DFT (LDA) predicts that BaGeC in Cmcm has a ρ of 5.28 g/cm^3, a decomposition energy ΔEd (compound minus competing phases) of 8 meV/atom and a density of states at the Fermi level of 0.28 per eV per atom.